PET-OMAD-S (machine-learned potential) predicts that YNi3Al4 [Im-3m, No. 229] (remark: doubtful: the cell and its end members may not have kept one structure) has an energy of mixing from YAl and NiAl in the Pm-3m structure of 527.8 meV/atom.

BEEF-vdW predicts that YNiAl2 [P4/mmm] (remark: doubtful: the cell and its end members may not have kept one structure) has an energy of mixing from YAl and NiAl in the Pm-3m structure of 210.1 meV/atom.